Simulation summary

- perovskite-phase SrTiO3 with Bi occupying 2 of the Sr sites and Sc occupying 2 of the Ti sites in 8 formula units, single quasi-random supercell, zero stress: HSE06 on r2SCAN+rVV10 geometries (remark: not checked against measurements) formation energy relative to 0.75 perovskite SrTiO3 + 0.25 perovskite BiScO3 84.8 meV per formula unit